{"compound": "Cs2SnBr4I2(100) surface", "space_group": "I4/mmm", "system": "11.9 Å thick layer", "method": "HSE06", "electron affinity [eV]": 4.8}